Simulation summary

[r2SCAN (VASP)] GaP (No. 216), Ca substituting for Ga at the (110) antiphase boundary, laterally displaced from the ideal structure, net charge -1 e (e > 0) (remark: not checked against measurements; the reference site may not be converged): segregation energy (on the site nearest the fault plane, negative if bound) = 0.374 eV, segregation energy (on the lowest site near the fault, negative if bound) = -0.354 eV